DFT results

hybrid DFT (HSE06) run on HfZrAl4 (space group F-43m) finished: density of states within about 0.2 eV of the Fermi level = 0.232 states/eV per atom, shear modulus (Hill average) = 102.8 GPa, Young's modulus (Hill average) = 241.3 GPa, elastic constant C11 = 270.8 GPa, elastic constant C12 = 49.39 GPa, elastic constant C44 = 97.90 GPa
rSCAN run on TaNiP (space group P-6m2), on the lattice of HfNiP finished: density of states within about 0.2 eV of the Fermi level = 0.182 states/eV per atom, mean Fermi velocity = 3.363 10⁵ m/s, largest spin moment on one atom = 0.000 μB
DFT (r2SCAN) run on Y3Co2Ga (space group P4/mmm) finished: density of states within about 0.2 eV of the Fermi level = 0.472 states/eV per atom, shear modulus (Hill average) = 46.59 GPa, Young's modulus (Hill average) = 114.9 GPa, elastic constant C11 = 130.2 GPa, elastic constant C12 = 37.64 GPa, elastic constant C13 = 44.31 GPa
DFT (r2SCAN) run on Ba4GeP (space group P4/mmm) finished: density of states within about 0.2 eV of the Fermi level = 0.629 states/eV per atom, Drude plasma energy (mean over directions) = 1.990 eV, Drude plasma energy (in the basal plane) = 2.009 eV, Drude plasma energy (along c) = 1.952 eV, resistivity times mean free path, ρλ (mean over directions) = 38.19 10⁻¹⁶ Ω m², resistivity times mean free path, ρλ (in the basal plane) = 37.13 10⁻¹⁶ Ω m²
DFT (r2SCAN) run on MoZn7 (space group Fm-3m) finished: density of states within about 0.2 eV of the Fermi level = 0.275 states/eV per atom
DFT (r2SCAN) run on KAgAsCl6 (space group C2) (remark: doubtful: the average over energy may be far from the value at the Fermi level itself, and can even change the other way) finished: density of states within about 0.2 eV of the Fermi level = 0.581 states/eV per atom
DFT-PBEsol run on CrMn2Ni (space group Fm-3m), +3.6% biaxial strain in the (001) plane, other dimensions held (remark: doubtful) finished: density of states within about 0.2 eV of the Fermi level = 1.173 states/eV per atom, mean Fermi velocity = 2.094 10⁵ m/s, spin polarisation near the Fermi level = -38.10 %, largest spin moment on one atom = 2.716 μB, energy relative to the unstrained cell = 29.38 meV/atom, mean in-plane stress, positive in tension = 10.42 GPa
DFT (r2SCAN) run on HfAuAgZn (space group F-43m), on the lattice of HfAuCuZn finished: density of states within about 0.2 eV of the Fermi level = 0.307 states/eV per atom, mean Fermi velocity = 6.769 10⁵ m/s
vdW-DF2 run on HfScCu (space group P4/nmm), on the lattice of HfTiCu finished: density of states within about 0.2 eV of the Fermi level = 1.008 states/eV per atom, spin polarisation near the Fermi level = -12.57 %, largest spin moment on one atom = 0.308 μB
DFT-PBEsol run on Nb4B2SnTe (space group P-6m2) finished: density of states within about 0.2 eV of the Fermi level = 0.420 states/eV per atom
WC run on D022 VAl3 (space group I4/mmm), +1% biaxial strain in the (110) plane finished: density of states within about 0.2 eV of the Fermi level = 0.255 states/eV per atom, mean Fermi velocity = 1.989 10⁵ m/s
rev-vdW-DF2 run on Pd3Rh (space group Pm-3m), on the lattice of Pd3Ag finished: density of states within about 0.2 eV of the Fermi level = 2.033 states/eV per atom
optB88-vdW run on La3As2P (space group P-3m1) finished: density of states within about 0.2 eV of the Fermi level = 0.100 states/eV per atom
rMS-RPBEl run on BaPdCuAl (space group R3m) finished: density of states within about 0.2 eV of the Fermi level = 0.556 states/eV per atom, mean Fermi velocity = 5.363 10⁵ m/s
DFT (r2SCAN) run on Mg6AuAg (space group I4/mmm) finished: density of states within about 0.2 eV of the Fermi level = 0.290 states/eV per atom
rev-vdW-DF2 run on PdBr4 (space group I41md) finished: density of states within about 0.2 eV of the Fermi level = 1.155 states/eV per atom